First-principles data

| Formula | Space group | Method | Current-weighted electron mean free path at room temperature [nm] | Current spin polarization (majority spin positive) [%] |
|---|---|---|---|---|
| C14 MgCo2 | No. 194 | PBEsol | 14 | 75 |
| Fe7Pt | No. 229 | PBEsol | 31 | 78 |